First-principles data

At the r2SCAN level, Hf2TiVTa4Ge4 (space group Amm2) (remark: doubtful: the cell and its end members may not have kept one structure) shows a mixing energy relative to HfTiTa2Ge2 and HfVTa2Ge2 in the I4mm structure of -1.324 meV/atom.